Simulation summary

Calculations on Cs3AgMn2Br9 (P-3m1) with r²SCAN+U+rVV10 yield a first-neighbor distance r(Mn–Br) of 2.61 Å, a first-neighbor distance r(Ag–Br) of 2.75 Å and a first-neighbor distance r(Cs–Br) of 3.77 Å.